DFT results

[DFT (r2SCAN)] hafnium nitride [I4/mmm], neutral O at an interstitial site (O(i)), under +0.75% of biaxial strain in the (001) plane, 32-atom cell, N-rich: energy of formation = -1.1 eV
[PET-OMat-S (machine-learned potential)] AlN3Sc2 [Immm], neutral Li at an interstitial site (Li(i)), 30-atom cell, from the pure elements: energy of formation = 2.4 eV
[DFT-LDA] GaInSb2 [P3m1], neutral Ga interstitial (Ga(i)), 36-atom cell, from the pure elements (remark: doubtful: it includes the strain energy of another functional's geometry): energy of formation = 0.8 eV
[rev-vdW-DF2] GaGe2SbTe5 [P3m1], neutral vacant Ge site (Vac(Ge)) (site 2 of 2), 36-atom cell, from the pure elements: energy of formation = 0.4 eV